With r²SCAN+rVV10, we obtain for ScSbSe3 in P21/m a gap slope with pressure of -66.5 meV/GPa, a computed gap slope with log volume of 2.02 eV, a computed least direct gap slope with log volume of 2.70 eV and a hydrostatic bulk modulus of 30.4 GPa.